First-principles data

tetragonal Pt2PdNi6 in P4_2/mnm, No. 136
functional: r2SCAN + spin-orbit coupling
orbital moments (spins along c, Pd): 0.015 μB
orbital moments (spins along a, Pd): 0.010 μB

AlInAs2(001) [zincblende (100)] on a MgSiAs2(001) substrate, coincidence cell 2
functional: r2SCAN+rVV10 with HSE06 band edges
remark: not checked against measurements
valence offset (film less substrate): 0.16 eV

glassy Sn0.3333O0.6667, Ni at the Sn position (Ni_Sn)
functional: HSE06
remark: this method missed its lab check; a learned potential made the glass
standard deviation over sites of the vertical level above valence band (charge -2 to -1): 0.43 eV

NbAs(001) deposited on cubic GaN(110)
functional: r2SCAN+rVV10
remark: this method failed a lab check: work of separation
work of separation: 1.18 J/m²